First-principles data

ωB97M-V/SMD//B3LYP-D4 predicts that Si-N bond scission by aqueous H$_{3}$PO$_{4}$ in Si(NH$_{2}$)$_{3}$-NH$_{2}$ (a model cluster for Si3N4) (with 4 extra explicit water molecules and 1 M etchant, via an associative route) (remark: this method missed its lab check; ωB97M-V's Si-N barriers are far below those from measured etch rates) has a Gibbs energy barrier at 25 °C (largest rise from the reactants or any minimum reached first) of 49.6 kJ/mol and a log10 of the Eyring rate per bond in s⁻¹ (25 °C, 1 mol/L of etchant) of 4.1. RPBE-D3//r²SCAN+rVV10 gives AlEt3 adsorbed on hydroxylated monoclinic HfO2(001), with 7.6 bridging OH per nm² (molecular adsorbate, areal density 0.95 nm⁻²) (remark: not checked against measurements; counts from the monomer, though the vapour can be largely dimers) an adsorption energy (negative if bound) of -1.61 eV. TASK on r²SCAN+rVV10 geometries predicts that Br-doped HfS$_{2}$ (P3̅m1), 2.08% Br_S, 6.2×10²⁰ cm⁻³ (layered crystal in bulk form, neutral dopant superlattice, r2SCAN+rVV10 cell parameters of the undoped host, SOC excluded) (remark: the same calculation in HSE06 missed its lab check) has an optical effective mass along c (undoped host with as many electrons in rigid bands) of 3.63 m_e and an optical effective mass perpendicular to c (undoped host with as many electrons in rigid bands) of 0.504 m_e. binary-encounter-Bethe (BEB) theory on G0W0 levels//ωB97X-D3(BJ) gives gaseous BMe2(OSiH3) (name: dimethyl(siloxy)borane) (remark: not checked against measurements) an electron-impact ionization rate coefficient (Maxwellian electrons, kT = 2 eV) of 1.9e-16 m³/s, an electron-impact ionization rate coefficient (Maxwellian electrons, kT = 3 eV) of 2e-15 m³/s, an electron-impact ionization rate coefficient (Maxwellian electrons, kT = 5 eV) of 1.6e-14 m³/s and an electron-impact ionization rate coefficient (Maxwellian electrons, kT = 10 eV) of 9.1e-14 m³/s. PBEsol ΔSCF on r²SCAN geometries gives Y on Al's site next to Zr on Al's site in alpha-Al2O3 [R-3c] (charge +1, atom: Zr with 6 O at 2.00 to 2.12 Å, part of the defect) (remark: such values missed their lab check, which had only other elements) a core-level Zr 3d binding-energy shift (relative to Zr on Al's site at charge +1) of -0.18 eV. RPBE//rev-vdW-DF2 predicts that Ti(C$_{6}$H$_{6}$)$_{2}$ adsorbed on the (131) surface of C54-phase TiSi$_{2}$ with mixed Si/Ti termination (lattice parameters a < b < c) (remark: the same calculation in rev-vdW-DF2 missed its lab check) has an adsorption energy (negative if bound) of -0.20 eV and a formation energy (against Ti(s), CH4(g) and H2(g)) of 14.24 eV. HSE06 on r²SCAN geometries gives an H atom (of a hydroxyl; nearest O at 0.993 and 1.66 Å; its O has Ga at 1.88 Å (which has 5 O), Ga at 1.95 Å (4 O); H at 2.00 Å) at an O vacancy with two H 4.0 and 5.8 Å away (charge +2; as one H on metal and a hydroxyl; the missing O was bonded to 3 Ga; the metals nearest to the vacant site are Ga at 2.1 Å, Ga at 2.2 Å, Ga at 2.6 Å, Ga at 2.8 Å and Ga at 3.0 Å) in amorphous indium gallium oxide with an atomic In:Ga ratio of 1:5 (remark: such values missed their lab check, which had only other elements; a learned potential made the glass; includes a lasting rearrangement of the glass) a quadrupole coupling C_Q of ²H of 0.202 MHz and a field-gradient asymmetry η of 0.01. PBEsol on r²SCAN+rVV10 geometries gives perovskite CaTiO$_{3}$ with 1 Zn_Ti and 2 Nb_Ti substitutions in 8 formula units (most favorable arrangement found, cell and ions relaxed, space group P1, referred to pseudo-cubic axes a ≤ b ≤ c) (remark: this method missed its lab check) an optical permittivity along a of 5.79, an optical permittivity along b of 5.81 and an optical permittivity along c of 5.70. PBEsol ΔSCF on r²SCAN+rVV10 geometries predicts that an N atom (bonded to H and 2 C, and to Ru of the surface) of intact adsorbed HNEtMe on O-precovered Ru(0001) (0.25 ML, hcp sites, 2×2) (adsorbed at a surface density of 0.99 × 10¹⁴ per cm²) (remark: not checked against measurements) has a core-level N 1s binding-energy shift (relative to N bonded to H and 2 C in gaseous HNEtMe, after adding the adsorbate-free surface's work function) of 0.23 eV. r2SCAN gives a substitutional platinum impurity at the magnesium site (PtMg) in rutile magnesium difluoride (remark: this charge state isn't settled) a distance from the Pt atom to its nearest neighbour, F (charge +1) of 1.99 Å, a displacement of the Pt atom from the lattice site (charge +1) of 0.00 Å, a distance from the Pt atom to its nearest neighbour, F (charge 0) of 2.16 Å, a displacement of the Pt atom from the lattice site (charge 0) of 0.00 Å, a distance from the Pt atom to its nearest neighbour, F (charge -1) of 2.14 Å and a displacement of the Pt atom from the lattice site (charge -1) of 0.00 Å. r2SCAN gives a Zn atom (bonded to 4 O; 3.77 Å from the defect) at interstitial H (charge -1; as a hydroxyl; nearest metals Zn at 2.3 Å, Zn at 2.3 Å, Ga at 2.4 Å, Zn at 2.4 Å and Zn at 2.6 Å) in amorphous gallium zinc oxide with an atomic Ga:Zn ratio of 1:5 (remark: such values missed their lab check; a learned potential made the glass; it may ionize in a larger cell; metals trap two of the electrons, and in HSE06 such forms are almost never as stable as charge +1; the sign means little, as η is near 1) a quadrupole coupling C_Q of ⁶⁷Zn of -22.0 MHz and a field-gradient asymmetry η of 0.95. PBEsol gives a single W adatom on the Mo(110) surface whose outermost layer is one-quarter Mg (remark: not checked against measurements; the added element's arrangement is assumed) a hopping diffusion barrier in the easiest direction of 2.348 eV and a barrier for exchange with a surface atom of 2.129 eV.